Calculated properties

Task: estimate the r2SCAN with a full core hole result for an O atom (neighbours Ga at 1.95 Å (which has 4 O), In at 2.15 Å (5 O), In at 2.18 Å (5 O), In at 2.25 Å (6 O)) in amorphous indium gallium zinc oxide with an atomic ratio of In:Ga:Zn = 3:1:1 (defect-free, quenched sample 4, 1 eV broadening, energy scale calibrated to ZnO's measured peak) (remark: not checked against measurements; a learned potential made the glass).
Answer: peak cross-section of the O K-edge absorption (1st of 3 peaks) 1.27 Mb, peak cross-section of the O K-edge absorption (2nd of 3 peaks) 0.69 Mb and peak cross-section of the O K-edge absorption (3rd of 3 peaks) 0.69 Mb

Q: What does PBE0-D3(BJ) give for the gas-phase reaction GeH2(OH2) → GeH2 + H2O (remark: not checked against measurements)?
A: The bond dissociation enthalpy at 298 K is 54.1 kJ/mol and the reaction entropy at 298 K and 1 bar is 114 J/(mol K).

Q: What does r2SCAN on HSE06 geometries give for the V_Hf–V_O center in ferroelectric orthorhombic hafnium oxide (charge -1, spin 1/2, on the O site with 3 Hf at a mean 2.10 Å, about C1 symmetry, nucleus: Hf with 8 O at 2.05 to 2.71 Å, 2.71 Å from the atom with the most spin) (remark: this charge is never the stable one; the electron may be partly the host's own; the isotropic part lacks core polarization)?
A: The isotropic ¹⁷⁷Hf hyperfine coupling a is -7.31 MHz and the axial ¹⁷⁷Hf hyperfine coupling b (A∥ = a + 2b) is -0.35 MHz.

Q: What does transition-state theory with Eckart tunneling on PBE0-D3(BJ)//ωB97X-D3(BJ) (ωB97X-V for some structures) give for the gas-phase ligand exchange MoOF4 + SiH3N(CH3)2 → MoO(N(CH3)2)F3 + SiH3F (remark: not checked against measurements; overstated, as the saddle lies below the reactants)?
A: The log10 of the rate constant in cm³ molecule⁻¹ s⁻¹ (100 °C, high-pressure limit) is -14.4, the log10 of the rate constant in cm³ molecule⁻¹ s⁻¹ (200 °C, high-pressure limit) is -14.7, the log10 of the rate constant in cm³ molecule⁻¹ s⁻¹ (300 °C, high-pressure limit) is -14.8 and the log10 of the rate constant in cm³ molecule⁻¹ s⁻¹ (400 °C, high-pressure limit) is -14.9.